DFT results

[r2SCAN meta-GGA] CoPtPd2Si4 [Pm]: formation energy per atom = -0.55 eV atom⁻¹
[PBEsol+DMFT] CrV2WN4 [P-6m2], +3% [0001] uniaxial strain: largest long-lived d-shell local moment in the paramagnetic state = 0.682 μB, max. d-shell μ_inst = 2.048 μB, quasiparticle mass enhancement 1/Z = 1.404
[DFT-LDA] Zn2SnTe3 [P-3m1]: theoretical band gap = 0.00 eV
[SevenNet-0 (machine-learned potential)] RbSbF4 [C2]: softest optical mode frequency at q = 0 (negative if unstable) = 44.97 cm⁻¹